{"formula": "tetragonal Mg₂SnSiN₄", "sg": "I-42m, #121", "xc": "PBEsol, with the gap widened to HSE06's", "electronic permittivity with the gap widened to HSE06's": 4.7, "static permittivity with the gap widened to HSE06's": 8.8}
{"formula": "trigonal LuAgTe₂", "sg": "P3m1, #156", "case": "carriers: holes", "xc": "PBEsol, with the gap widened to HSE06's", "electronic permittivity with the gap widened to HSE06's": 8.9, "static permittivity with the gap widened to HSE06's": 18.0}
{"formula": "tetragonal Be₂SeS", "sg": "P-4m2, #115", "xc": "PBEsol, with the gap widened to HSE06's", "electronic permittivity with the gap widened to HSE06's": 5.2, "static permittivity with the gap widened to HSE06's": 7.1}
{"formula": "monoclinic NaAsS₂", "sg": "P2₁/c, #14", "xc": "PBEsol, with the gap widened to HSE06's", "electronic permittivity with the gap widened to HSE06's": 5.6, "static permittivity with the gap widened to HSE06's": 9.2}
{"formula": "tetragonal KMgP", "sg": "P4/nmm, #129", "xc": "PBEsol, with the gap widened to HSE06's", "electronic permittivity with the gap widened to HSE06's": 5.4, "static permittivity with the gap widened to HSE06's": 11.0}
{"formula": "tetragonal RbNaTa₂O₆", "sg": "P4/mmm, #123", "xc": "PBEsol, with the gap widened to HSE06's", "electronic permittivity with the gap widened to HSE06's": 4.6, "static permittivity with the gap widened to HSE06's": 357.9}
{"formula": "rhombohedral CsErTe₂", "sg": "R-3m, #166", "xc": "PBEsol, with the gap widened to HSE06's", "remark": "4f levels left out", "electronic permittivity with the gap widened to HSE06's": 6.2, "static permittivity with the gap widened to HSE06's": 15.0}
{"formula": "trigonal BaAs₂O₆", "sg": "P-31m, #162", "xc": "PBEsol, with the gap widened to HSE06's", "electronic permittivity with the gap widened to HSE06's": 3.1, "static permittivity with the gap widened to HSE06's": 10.8}
{"formula": "cubic Cd₃BeTe₄", "sg": "P-43m, #215", "xc": "PBEsol, with the gap widened to HSE06's", "electronic permittivity with the gap widened to HSE06's": 7.2, "static permittivity with the gap widened to HSE06's": 10.0}
{"formula": "LiPN2", "sg": "I-42d", "xc": "PBEsol, with the gap widened to HSE06's", "electronic permittivity with the gap widened to HSE06's": 3.8, "static permittivity with the gap widened to HSE06's": 8.7}
{"formula": "orthorhombic Mg₂CdSe₃", "sg": "Cmc2₁, #36", "case": "carriers: holes", "xc": "PBEsol, with the gap widened to HSE06's", "electronic permittivity with the gap widened to HSE06's": 4.7, "static permittivity with the gap widened to HSE06's": 7.6}
{"formula": "tetragonal BaO₂", "xc": "PBEsol, with the gap widened to HSE06's", "electronic permittivity with the gap widened to HSE06's": 3.2, "static permittivity with the gap widened to HSE06's": 18.7}